Computed values

Calculations on a single gas-phase pair of neutral La and Pb atoms (lowest-energy spin-unrestricted solution found) with scalar-relativistic r2SCAN yield a ⟨S^2⟩ at 0.4 Å separation of 0.75, a ⟨S^2⟩ at 0.45 Å separation of 0.75, a ⟨S^2⟩ at 0.5 Å separation of 0.75, a ⟨S^2⟩ at 0.6 Å separation of 0.75, a ⟨S^2⟩ at 0.7 Å separation of 1.77 and a ⟨S^2⟩ at 0.8 Å separation of 0.79.
With scalar-relativistic r2SCAN, we obtain for a single gas-phase pair of neutral Os and Hg atoms (lowest-energy spin-unrestricted solution found) a ⟨S^2⟩ at 1 Å separation of 2.02, a ⟨S^2⟩ at 1.1 Å separation of 2.01, a ⟨S^2⟩ at 1.2 Å separation of 2.01, a ⟨S^2⟩ at 1.3 Å separation of 2.01, a ⟨S^2⟩ at 1.4 Å separation of 2.02 and a ⟨S^2⟩ at 1.5 Å separation of 2.05.